- trigonal Ba3HfO9TiZr [P3m1], ε_biax = +2% in the (0001) plane, all other strains zero: vdW-DF2 energy relative to the unstrained cell 12.09 meV/atom, mean in-plane stress, positive in tension 6.462 GPa
- beta′-MoO3, +2% isotropic strain within the (001) plane: DFT-r2SCAN energy relative to the unstrained cell 3.936 meV/atom, mean in-plane stress, positive in tension 1.750 GPa
- monoclinic Ba2CaO4Sr [P2/m], sheared by +3.6% between the [100] and [010] axes: MS1 energy relative to the unstrained cell 3.295 meV/atom, shear stress 1.580 GPa
- tetragonal CrCu2S4 [P-42m]: rVV10 energy of formation -0.5 eV per atom
- orthorhombic GeO4Zr [Cmmm], +1.5% isotropic strain within the (001) plane: DFT-PBEsol energy relative to the unstrained cell 5.189 meV/atom, mean in-plane stress, positive in tension 5.223 GPa
- CuHg2GaTe3S [Cm], +3.6% biaxial strain in the (001) plane, other dimensions held: DFT-HSE06 computed band gap 0.6 eV
- tetragonal In2N4SiZn [I-42m]: DFT-HSE06 density 6.197 g/cm³, mean distance to the nearest neighbour 1.897 Å, lattice constant a 4.716 Å, lattice constant c 9.136 Å, mean distance from the Si site to its 4 nearest neighbours 1.761 Å
- Rh3Cu6InSn2 [C2/m]: MACE-MPA-0 (machine-learned potential) volume 15 Å³ per atom